Calculated properties

We ran r²SCAN+rVV10 on Cl6PbRbY (space group P-31c, no. 163) and found that its average atomic basin volume of rubidium from Bader analysis is 29.0 Å³, its average atomic basin volume of lead from Bader analysis is 24.5 Å³, its average atomic basin volume of yttrium from Bader analysis is 14.0 Å³ and its average atomic basin volume of chlorine from Bader analysis is 36.8 Å³. We ran r²SCAN+U on KLiO3Pu (space group P21/m, no. 11) and found that its net magnetization is 0.67 μB/atom. We ran r2SCAN on Ir5Sc4Ta (space group P4/mmm, no. 123) and found that its average atomic basin volume of scandium from Bader analysis is 9.5 Å³, its average atomic basin volume of tantalum from Bader analysis is 12.5 Å³ and its average atomic basin volume of iridium from Bader analysis is 23.1 Å³. We ran r2SCAN on Cu2Y3Zn9 (space group Immm, no. 71) and found that its lightness in the CIE L*a*b* color space is 82, its a* is 5, its colour coordinate b* is 6 and its C* (CIELAB color) is 7.